monoclinic Mo$_2$Sn$_3$S$_{10}$ (space group C2/m, No. 12), +1.2% uniaxial deformation along [010] by rev-vdW-DF2 → E$_{strain}$ 1.063 meV per atom, tension-positive uniaxial stress 1.286 GPa